According to r²SCAN, rock salt praseodymium(III) nitride [Fm-3m] (remark: In frozen waves, with the same functional and other k-points, the mode nearest to the one at 154i cm⁻¹ lies at 142i, so that frequency is doubtful) has a bulk modulus of 142 GPa.
At the r2SCAN and HSE06 level, Co1 Cr2 S1 Se3 [Cm] (remark: signs depend on the cell's orientation) shows a piezoelectric strain constant d11 of 0.0 pC/N, a piezoelectric strain constant d12 of -0.9 pC/N, a piezoelectric strain constant d13 of 0.8 pC/N, a piezoelectric strain constant d15 of 1.7 pC/N, a piezoelectric strain constant d24 of 0.1 pC/N and a piezoelectric strain constant d26 of 0.6 pC/N.
According to HSE, Al1 P1 Se4 [C2/c] has an optical dielectric constant of 4.92, a RI of 2.22, a Δn of 0.377, a sub-bandgap reflectance of 0.143 and an electronic polarizability of 22.7 Å³ per formula unit.
At the r²SCAN level, Sr2Nb2O7 [Cmc21] (remark: signs depend on the cell's orientation) shows a purely electronic Pockels coefficient r33 of -1.37 pm/V, a purely electronic Pockels coefficient r51 of -0.84 pm/V, a purely electronic Pockels coefficient r13 of -0.80 pm/V, a purely electronic Pockels coefficient r23 of -0.09 pm/V and a purely electronic Pockels coefficient r42 of -0.09 pm/V.
At the r2SCAN+SOC level, p-type conduction in MnP4 (manganese tetraphosphide) [Cc] (remark: The undoped crystal's own electrons and holes change the coefficient by 10 μV/K or more up to 10¹⁸ per cm³ at 600 K and up to 10¹⁹ at 900 K, and the second set's often at heavier doping and lower temperature too. Those values hang on the gap, and on giving electrons and holes the same relaxation time. r2SCAN usually makes a gap too narrow. HSE06 gives these bands a gap of 1.70 eV) shows a peak τ-scaled power factor σS²/τ at room temperature of 5.7 ×10¹⁰ W/(m K² s), a peak τ-scaled power factor σS²/τ at 600 K of 18 ×10¹⁰ W/(m K² s) and a peak τ-scaled power factor σS²/τ at 900 K of 33 ×10¹⁰ W/(m K² s).
At the r2SCAN+rVV10 level, 3R-molybdenum(IV) selenide [R3m] (T = 600 K) shows a lattice heat conductivity of 17 W/(m K), a kL (no isotope scattering) of 18 W/(m K), a lattice thermal conductivity at a crystallite size of 100 nm of 9.5 W/(m K), a lattice heat diffusivity of 8.5 mm²/s, a heat capacity at constant volume (Cv) of 1.96 MJ/(m³ K) and an anharmonic linewidth/frequency (heat-capacity-weighted, %) of 0.68.
At the r2SCAN+U level, Ag1 Mn3 O8 [C2/m] (T = 600 K) shows an intragranular κ_lat along the a axis (grain size 100 nm) of 1.9 W/(m K), a κL ∥ b (within one 100 nm grain) of 2.5 W/(m K) and a κL ∥ c (within one 100 nm grain) of 1.5 W/(m K).
At the HSE level, Ba1 O8 P2 Si1 [C2/m] shows an optical dielectric constant of 2.67, a RI of 1.63, a Δn of 0.026, a sub-bandgap reflectance of 0.058 and an electronic polarizability of 12.8 Å³ per formula unit.
According to r2SCAN+U and HSE06, Mg2 Mn1 O6 W1 [R3] has an optical dielectric constant of 4.25, an ε_ionic of 12.1, a RI of 2.06, a Δn of 0.012, a sub-bandgap reflectance of 0.120 and an electronic polarizability of 13.5 Å³ per formula unit.
At the r2SCAN+SOC level, p-type conduction in perovskite mercury titanate [R-3c] shows a thermopower at 600 K for a doping level of 1e+18 cm⁻³ of 741 μV/K, a thermopower at 600 K for a doping level of 1e+19 cm⁻³ of 542 μV/K, a thermopower at 600 K for a doping level of 1e+20 cm⁻³ of 346 μV/K and a thermopower at 600 K for a doping level of 1e+21 cm⁻³ of 168 μV/K.
At the r²SCAN level, baghdadite (Ca3ZrSi2O9) shows a frequency of the strongest IR mode of 856 cm^-1, an intensity of the strongest IR band of 693 km/mol, a total IR intensity of 11561 km/mol and an ωLO,max of 1090 cm^-1.
According to HSE06+SOC, electron carriers in B3 Ca1 Ga1 O7 [Cmme] has a thermopower at room temperature for a doping level of 1e+18 cm⁻³ of -425 μV/K, a thermopower at room temperature for a doping level of 1e+19 cm⁻³ of -233 μV/K and a thermopower at room temperature for a doping level of 1e+20 cm⁻³ of -80 μV/K.
At the r2SCAN+SOC level, electrons in CaSn5Te6 [C2/m] (remark: The undoped crystal's own electrons and holes change the coefficient by 10 μV/K or more up to 10¹⁸ per cm³ at 600 K and up to 10¹⁹ at 900 K, and the second set's often at heavier doping and lower temperature too. Those values hang on the gap, and on giving electrons and holes the same relaxation time. r2SCAN usually makes a gap too narrow. HSE06 gives these bands a gap of 0.51 eV) shows a thermopower at 900 K for a doping level of 1e+18 cm⁻³ of -17 μV/K, a thermopower at 900 K for a doping level of 1e+19 cm⁻³ of -318 μV/K, a thermopower at 900 K for a doping level of 1e+20 cm⁻³ of -266 μV/K and a thermopower at 900 K for a doping level of 1e+21 cm⁻³ of -118 μV/K.
According to HSE06+SOC, La2 Pd1 S3 [C2/c] has an intrinsic thermopower at 900 K with a scattering rate proportional to the density of states of -900 μV/K.
At the r2SCAN+U level, Al1 Ca2 O5 V1 [Cm] (T = 300 K) shows a phonon frequency at which cumulative κ_lat reaches 50% of the total of 79 cm^-1 and a phonon frequency at which cumulative κ_lat reaches 90% of the total of 401 cm^-1.
At the r²SCAN level, Na2MgSn [P63/mmc] (at 300 K) shows an intragranular κ_lat along the a axis (grain size 100 nm) of 2.2 W/(m K), a κL ∥ b (within one 100 nm grain) of 2.2 W/(m K) and a κL ∥ c (within one 100 nm grain) of 1.1 W/(m K).
At the HSE06+SOC level, As4 Cd1 Mg1 Sn2 [I-4] shows a 600 K intrinsic carrier concentration of 3.1e+15 per cm³ and a 900 K intrinsic carrier concentration of 9.1e+16 per cm³.
At the r²SCAN level, Cu2In2TeS3 [C2] shows an rms vibrational amplitude of Cu in the a direction at 298 K of 0.131 Å, a b-axis RMS displacement of Cu at 298 K of 0.136 Å, a root-mean-square displacement of copper along the c axis at 298 K of 0.134 Å, an rms vibrational amplitude of In in the a direction at 298 K of 0.108 Å, a b-axis RMS displacement of In at 298 K of 0.108 Å and a root-mean-square displacement of indium along the c axis at 298 K of 0.110 Å.
According to r2SCAN+rVV10, Li1 O8 [P2/m] (remark: may be too low, without LO-TO splitting) has a high-frequency edge of the phonon DOS of 1578 cm^-1.
At the r²SCAN level, Ba1 Ca1 Cu1 O3 [C2/m] (T = 300 K) shows an intragranular κ_lat along the a axis (grain size 100 nm) of 2.9 W/(m K), a κL ∥ b (within one 100 nm grain) of 4.0 W/(m K) and a κL ∥ c (within one 100 nm grain) of 2.3 W/(m K).
According to r²SCAN, In7GaO12 [C2/c] (at 600 K) has a phonon frequency at which cumulative κ_lat reaches 50% of the total of 57 cm^-1 and a phonon frequency at which cumulative κ_lat reaches 90% of the total of 131 cm^-1.
At the PBEsol+SOC level, ZrHg3 [Pm-3m] shows a ħω_p of 4.1 eV, an rms Fermi velocity of 0.41 ×10⁶ m/s, a density of states at the Fermi level for both spins of 0.80 per eV per atom, an electron-phonon coupling parameter λep of 0.53, a transport e-ph coupling strength (λtr) of 0.69 and a λtr-weighted median phonon energy of 7.6 meV.
At the HSE06+SOC level, holes in Ca2Bi [I4/mmm] shows a thermopower at 600 K for a doping level of 1e+18 cm⁻³ of -134 μV/K, a thermopower at 600 K for a doping level of 1e+19 cm⁻³ of 333 μV/K, a thermopower at 600 K for a doping level of 1e+20 cm⁻³ of 322 μV/K and a thermopower at 600 K for a doping level of 1e+21 cm⁻³ of 145 μV/K.
At the HSE06+SOC level, electron carriers in Cu1 In1 S4 Ti1 [Imma] shows a thermopower at room temperature for a doping level of 1e+18 cm⁻³ of -397 μV/K, a thermopower at room temperature for a doping level of 1e+19 cm⁻³ of -211 μV/K, a thermopower at room temperature for a doping level of 1e+20 cm⁻³ of -86 μV/K and a thermopower at room temperature for a doping level of 1e+21 cm⁻³ of -28 μV/K.
At the r²SCAN level, CoSi3P3 [P21] shows a max. thickness-shear k² of 0.0 %, a maximum e31,f of 0.08 C/m² and an energy-harvesting figure of merit FOM_max of 0.03 GPa.
At the HSE06+SOC level, p-type conduction in F7 K3 Si1 [P4/mbm] (remark: The holes are so heavy that they may hop rather than move in bands, which the calculation assumes) shows a thermopower at 600 K for a doping level of 1e+18 cm⁻³ of 883 μV/K, a thermopower at 600 K for a doping level of 1e+19 cm⁻³ of 685 μV/K, a thermopower at 600 K for a doping level of 1e+20 cm⁻³ of 486 μV/K and a thermopower at 600 K for a doping level of 1e+21 cm⁻³ of 286 μV/K.
According to r²SCAN, I1 S8 Si2 Tb3 [C2/c] (remark: without LO-TO splitting) has a highest Γ-point phonon frequency of 577 cm^-1.
At the r²SCAN level, cotunnite-type strontium dihydride [Pnma] (remark: without LO-TO splitting) shows a highest Γ-point phonon frequency of 1081 cm^-1.
According to r²SCAN, InF3 (indium trifluoride) [R-3c] has a high-frequency edge of the phonon DOS of 602 cm^-1, a highest zone-centre LO frequency of 602 cm^-1, an arithmetic mean of the phonon frequencies of 262 cm^-1, a Debye temperature from the mean phonon frequency of 503 K, a largest gap in the vibrational density of states (VDOS) of 60 cm^-1 and a zero-point energy of 48.8 meV per atom.
At the r2SCAN+U level, F6 Ni2 Zn1 [P42/mnm] shows an E_form of -2.41 eV per atom.
According to HSE06+SOC, Cu2 Mg1 Se2 [R-3m] has an a-axis electrical conductivity per relaxation time σ/τ of the undoped material at 900 K of 0.0023 ×10¹⁸ per Ω m s and an undoped conductivity σ along lattice vector c divided by scattering time τ at 900 K of 0.0022 ×10¹⁸ per Ω m s.
At the r²SCAN level, NaNb3O8 (sodium triniobate) [Pmmn] shows an ωLO,max of 1003 cm^-1.